Simulation summary

## amorphous Ga-Zn oxide (Ga:Zn = 1:1), O atom (bonded to 2 Ga and 1 Zn; 3.57 Å from the defect) at an O vacancy (charge 0; the missing O was bonded to 1 Ga and 3 Zn; nearest metals Ga at 1.6 Å, Zn at 1.8 Å, Zn at 2.5 Å, Zn at 2.7 Å and Ga at 3.6 Å)
HSE06 on r2SCAN geometries results
remark: such values missed their lab check; a learned potential made the glass
¹⁷O NMR quadrupolar coupling parameter C_Q: 5.16 MHz

## pristine (0001) facet of Ru, ordered monolayer of the carboxylic acid C9H18O2 (R-COOH → RCOO* + ½ H2, R = octyl), 3.97 molecules per square nanometre, with 1 in the computational cell
optB88-vdW on rev-vdW-DF2 geometries results
remark: this kind of calculation missed its lab check; such changes were mostly too negative; noisy by about 0.05 eV
work function change upon coating: -1.55 eV

## EtCOOH adsorbed on hydroxylated monoclinic ZrO2(-111), with 4.5 bridging OH per nm², coverage 0.75 per nm², intact
r2SCAN+rVV10 results
remark: at best metastable, as a reacted form is lower in r2SCAN+rVV10; a bond of the surface opens
net atoms-in-molecules (Bader) charge on the adsorbate: -0.04 e
vacuum energy level shift on adsorption: -0.13 eV

## monoanion [Al(C10H12N2O8)]⁻ in water solution, distorted octahedral, singlet, ligand bound by 2 amine N and 4 carboxyl O; ligand, in any protonation state: ethylenediaminetetraacetate
B3LYP-D4/C-PCM with no outer waters results
vibrational zero-point energy: 635.6 kJ/mol
coordination number of aluminum: 6